{"compound": "La4CuIn3", "space_group": "Pmm2", "method": "GGA-PBEsol", "remark": "without LO-TO splitting", "top optical phonon [cm⁻¹]": 169}
{"compound": "Rb3SeO4H", "space_group": "P-43m", "system": "on the lattice of Cs3SeO4H", "method": "SG4", "remark": "without LO-TO splitting", "top optical phonon [cm⁻¹]": 798}